Task: estimate the PBEsol result for a lone Cu adatom on the Cr-alloyed Ru(0001) surface, with Cr in 25% of top-layer sites (remark: the added element's arrangement is assumed).
Answer: distance to the nearest Ru atom (at the easiest hop's saddle) 2.42 Å, height above the clean surface's outermost atom (at the easiest hop's saddle) 1.97 Å, Bader charge (at the easiest hop's saddle) 0.02 e and magnitude of its Hirshfeld spin moment (at the easiest hop's saddle) 0.00 μB